Simulation summary

According to RPA@r2SCAN, B2 strontium oxide has a relative energy (rocksalt phase = 0) of 384.5 meV/atom.
According to DFT-HSE06, orthorhombic calcium oxide (CaO) in Cmcm (remark: doubtful: it includes the strain energy of another functional's geometry) has a relative energy (rocksalt phase = 0) of 87.55 meV/atom.
According to DFT-r2SCAN, BaO in P42/mnm has a relative energy (rocksalt phase = 0) of 96.32 meV/atom.